DFT results

According to r2SCAN+rVV10, a 5-atom Au cluster on Si(111), with one CH3 on each top Si atom (lowest form found, unreacted with the surface) (remark: this method missed its lab check; a larger cell may hold a lower, longer shape) has an E_form per atom (vs. bulk metal) of 1.74 eV, an Eb = (E_slab + n E_atom − E_cluster/slab)/n of 2.08 eV and a reaction energy for dissociation into adsorbed fragments of 3 and 2 atoms of 2.11 eV.

According to r2SCAN+rVV10, Co_5 on clean Ti-terminated TiN(111) (most stable structure located, not reacted with the substrate) (remark: this method missed its lab check; the slab's magnetism may be an artefact; the reference is hcp Co, though this method puts fcc lower) has an E_form per atom (vs. bulk metal) of 0.35 eV.

According to rev-vdW-DF2, Al_2 cluster adsorbed on a freestanding MoS₂ monolayer with a top-side S vacancy concentration of 1/16 (most stable structure located, not reacted with the substrate) (remark: the same calculation in r2SCAN+rVV10 missed its lab check; the flat form isn't level) has an E_form per atom (vs. bulk metal) of 0.49 eV and an Eb = (E_slab + n E_atom − E_cluster/slab)/n of 2.86 eV.